CdSnPSb (space group I212121), Fe substituting for Sn, 1 in 8 | rMS-RPBEl (remark: doubtful: it includes the strain energy of another functional's geometry) | substitution energy: 1.19 eV
TaVCrC2 (space group #160), silicon incorporated on the carbon sublattice (next to 3 Ta and 3 V), site fraction 1/14 | MACE-MPA-0 (machine-learned potential) | substitution energy: 3.57 eV